Calculated properties

[HSE06 hybrid DFT] O vacancy in the interfacial region of orthorhombic Hf₀.₅Zr₀.₅O₂(100) on amorphous SiO₂, 4.5 Å into orthorhombic Hf₀.₅Zr₀.₅O₂ from interface 1, site bonded to 2 Hf + 1 Zr (remark: one site in one model; this method missed its lab check): isotropic Zr-91 hyperfine coupling constant of the atom with the largest spin density, charge state +1 = -90.2 MHz